Q: What does RPBE//rev-vdW-DF2 give for the reaction RuCp2* → Ru(Cp)* + (Cp)* on Ru(10-15) (remark: DFT didn't follow the whole path)?
A: The E_a from the adsorbed reactant is 0.13 eV and the transition-state energy relative to the gas-phase reactant is -0.49 eV.

Task: estimate the RPBE//rev-vdW-DF2 result for BH2Cl* → BHCl* + H* on Mo(110).
Answer: E_a from the adsorbed reactant 0.36 eV and transition-state energy relative to the gas-phase reactant -1.62 eV